Relaxed structures from a DFT study of one impact of a neutral 50 eV Ar atom on α-cristobalite SiO2(101) with 4.9 F per nm²; incident along the normal, on a line that passes 0.67 Å from F 0.9 Å above the top and 1.21 Å from Si 0.6 Å below the top

They can include metastable forms, forms that only their symmetry keeps from distorting, and reference structures, such as a clean host or a free molecule. Many lattices were held, and may come from another functional. Learned potentials proposed many of the starting structures, and made any amorphous part.

A slab after an impact (8 F, 8 H, 88 O and 48 Si atoms), relaxed in r2SCAN with the first 40 atoms held:
152
Lattice="12.8567 0 0 -2.0524 12.6918 0 0 0 26.2" pbc="T T F"
H 7.08 2.814 2
H 3.353 5.987 2
H -0.375 9.16 2
H 8.755 12.333 2
H 1.73 0.184 2.474
H 10.859 3.357 2.474
H 7.132 6.53 2.474
H 3.405 9.703 2.474
O 5.86 1.102 3.332
O 2.133 4.275 3.332
O 11.262 7.448 3.332
O 7.535 10.621 3.332
Si 6.589 2.542 3.355
Si 2.862 5.715 3.355
Si -0.866 8.888 3.355
Si 8.264 12.061 3.355
Si 2.254 0.294 3.843
O 9.266 0.518 3.774
Si 11.383 3.467 3.843
O 5.539 3.691 3.774
Si 7.656 6.64 3.843
O 1.812 6.864 3.774
Si 3.929 9.813 3.843
O 10.941 10.037 3.774
O 0 2.816 3.898
O 9.129 5.989 3.898
O 5.402 9.162 3.898
O 1.675 12.335 3.898
Si 5.232 0.017 4.345
O 2.383 1.84 4.29
Si 1.505 3.19 4.345
O 11.512 5.013 4.29
Si 10.634 6.363 4.345
O 7.785 8.186 4.29
Si 6.907 9.536 4.345
O 4.058 11.358 4.29
O 7.806 2.577 4.414
O 4.078 5.75 4.414
O 0.351 8.923 4.414
O 9.48 12.096 4.414
Si 9.109 1.721 4.843
Si 5.379 4.894 4.845
Si 1.649 8.07 4.848
O 10.416 2.675 4.882
O 6.688 5.845 4.884
O 2.962 9.017 4.883
Si 10.782 11.239 4.855
O -0.766 12.195 4.884
O 5.32 0.625 5.85
O 10.749 6.996 5.834
O 6.863 10.186 5.822
O 1.475 3.739 5.883
O 8.91 1.123 6.33
O 5.167 4.296 6.333
O 1.419 7.508 6.347
O 10.586 10.654 6.35
O 9.555 5.147 7.17
Si 10.245 6.599 7.317
O 5.678 8.395 7.324
Si 6.462 9.806 7.338
O 2.129 11.512 7.341
Si 4.847 0.29 7.357
Si 1.103 3.421 7.431
O 0.469 1.949 7.589
O 11.092 0.614 7.77
Si 9.62 1.259 7.778
O 3.773 1.408 7.817
O 7.367 3.786 7.763
Si 5.879 4.417 7.78
O 3.565 6.905 7.779
Si 2.097 7.58 7.813
O 9.143 7.653 7.808
O -0.068 10.126 7.777
Si -1.591 10.682 7.822
O 0.039 4.509 7.974
O 5.476 10.929 7.959
O 9.774 2.804 8.222
Si 8.876 4.137 8.221
O 7.784 9.733 8.219
O 5.963 5.962 8.25
Si 5.043 7.293 8.304
Si 1.406 10.469 8.334
O 6.067 0.339 8.42
O 2.415 3.568 8.378
O 11.433 6.583 8.417
O 2.255 9.093 8.372
O -1.528 12.182 8.414
Si 12.523 0.854 8.482
O 8.639 0.546 8.836
Si 3.665 2.66 8.835
O 5.009 3.558 8.834
O 1.177 6.752 8.841
Si 9.025 8.922 8.812
O 10.44 9.704 8.802
Si -0.115 5.794 8.934
Si 5.342 12.233 8.889
O 8.879 4.818 9.696
O 4.987 7.921 9.802
O 1.405 11.137 9.816
O 12.409 1.356 10.024
O 8.561 11.465 10.012
O 8.738 8.373 10.323
O 3.433 2.152 10.36
O -0.257 5.369 10.498
O 5.18 11.754 10.451
Si 8.384 4.57 11.208
O 7.748 3.077 11.267
Si 4.557 7.704 11.336
O 0.065 9.48 11.289
Si 0.833 10.906 11.305
O 3.789 6.291 11.44
Si 8.851 11.412 11.503
Si 12.092 1.395 11.606
O 7.267 5.656 11.639
O -0.176 12.106 11.714
Si 4.065 2.296 11.839
Si 9.348 8.541 11.813
O 3.579 8.893 11.833
O 5.566 1.69 11.857
O 11.086 2.625 11.883
O 10.846 7.935 11.871
Si 0.283 5.549 12.021
Si 5.588 11.933 11.98
O 11.428 0.046 12.25
O 1.726 4.853 12.239
Si 7.04 2.111 12.336
O 4.158 3.842 12.3
O 9.589 4.728 12.273
O 5.847 7.746 12.308
Si -0.543 8.411 12.338
O 9.403 10.104 12.278
F 7.082 11.276 12.286
O 0.413 7.114 12.444
O 2.031 10.922 12.403
O 7.898 0.74 12.477
O 0.606 1.604 12.451
Si 3.28 5.18 12.487
Si 7.1 6.825 12.744
Si 1.812 0.598 12.829
O 3.19 1.432 12.884
Si 10.819 3.873 12.875
O 8.421 7.737 12.866
Si 3.332 10.097 12.869
O 4.62 11.09 12.929
O -0.742 4.808 13.028
F 6.994 2.808 13.745
F -0.632 9.117 13.746
F 3.493 5.744 13.946
F 6.824 6.17 14.148
F 10.442 3.358 14.317
F 3.101 9.536 14.321
F -0.459 12.679 14.265
